compound	space group	system	functional	lowest ω_opt(Γ) (< 0 if imaginary) [1/cm]
TiPtSSe3	Pm	+1.5% biaxial strain in the (100) plane, other dimensions held	r2SCAN+D3(BJ)	87.29
Ga₅IrTa	P4/mmm, #123	-	PET-OMat-S (machine-learned potential)	11.71
Pb₂Sn₂SSe₂Te	Pmm2, #25	-	PET-MAD-S 1.6 (machine-learned potential)	-68.18
Ag₃Zr₆TiHf₂	Cmmm, #65	-1.5% biaxial strain parallel to (001)	DFT (r2SCAN)	84.66